film of ZrN on InP(100) by r²SCAN with HSE06 band edges (remark: this method failed a lab check: a barrier's change between two contacts on one III–V crystal; this method failed a lab check: a barrier's change between two nitrides or other such compounds on Si or Ge) -> Ec − EF at the interface 0.374 eV, EF − Ev at the interface 0.962 eV
tetragonal CoSn₂(110) on cubic BN(110) by r²SCAN+rVV10 with HSE06 band edges (remark: this method failed a lab check: a barrier's change between two metals on one substrate) -> Ec − EF at the interface 2.47 eV, EF − Ev at the interface 3.32 eV